First-principles data

Formula, Symmetry, Case, Theory, Result
WPt6Cu, P4/mmm, "Co substituting for Pt (next to 4 Cu and 8 Pt), 1 in 24", PBEsol+DMFT, largest lasting moment of a d shell in the paramagnet 1.835 μB; largest instantaneous moment of a d shell 1.976 μB
A15 Ti3Ir, -, -, PBEsol+DMFT, largest lasting moment of a d shell in the paramagnet 0.197 μB; largest instantaneous moment of a d shell 1.634 μB; mass enhancement of the quasiparticles 1.195